According to HISS, rhombohedral Al₂Hf₂Si₂C₅ (R3m, #160) has a DOS within ~0.4 eV of EF of 0.107 states/eV per atom.
According to DFT (r2SCAN), the (001) surface plane of monoclinic AlNi₂P (P2₁/c, #14) (thickness t = 7.8 Å) has a DOS within ~0.2 eV of EF of 0.576 states/eV per atom.
At the hybrid DFT (HSE06) level, a neutral H interstitial in SrMnTeO6 (P312) (27-atom cell) (remark: doubtful) shows a computed largest Eg near the Fermi energy of 1.355 eV.
According to hybrid DFT (HSE06), a neutral nitrogen vacancy defect (site 2 of 3) in trigonal In₄N₃P (P3m1, #156) (32-atom host supercell) has a DOS within ~0.4 eV of EF of 0.120 states/eV per atom.